Compound; Space group; Method; Magnetic moment [μ_B/atom]
tetragonal Zr₂NiC₂; I4/mmm, No. 139; r2SCAN meta-GGA; 0.0